formula & space group & case & theory & result \\
\hline
C15 Laves phase BaPt$_2$ & - & wavelength: 633, thickness: 10 & PBE, from the optical spectrum & plasma energy of the free electrons 3.45 eV \\
LiZrPtAl & F-43m & - & DFT (r2SCAN) & magnetic moment 0.0 μB per atom \\
rhombohedral PbHgO$_3$ & R-3c & - & DFT (r2SCAN) & magnetic moment 0.0 μB per atom \\
cubic CaMg$_2$ & Fd-3m & - & DFT (r2SCAN) & magnetic moment 0.0 μB per atom \\